Calculated properties

Cu$_{2}$MnBr$_{8}$ [P$\bar{1}$, triclinic] / r2SCAN+U+rVV10 shifted to the HSE06 gap / refractive index at long wavelengths 2.51 / electronic permittivity 6.30 / refractive index at 589 nm 2.20 / birefringence at long wavelengths 1.281 / birefringence at 589 nm 0.797 / onset of direct absorption at 1 per μm 1.53 eV